Formula  System  Functional  Remark  Oxygen-17 quadrupolar coupling C_Q [MHz]  Asymmetry parameter of the nuclear quadrupole interaction
am-InGaZnO4  O atom (bonded to 2 In and 1 Ga; 3.03 Å from the defect) at an O vacancy holding one H (charge -1; as H on metal; the missing O was bonded to 3 In and 1 Zn; nearest metals Zn at 1.6 Å, In at 1.9 Å, In at 2.4 Å, In at 2.4 Å and Ga at 3.5 Å)  DFT-r2SCAN  such values missed their lab check; a learned potential made the glass; metals trap two of the electrons, and in HSE06 such forms are almost never as stable as charge +1  5.65  0.12